Simulation summary

r2SCAN gives GaLaO<sub>5</sub>Sr<sub>2</sub> [Fmmm] a mean atomic volume of 14.7 A^3/atom.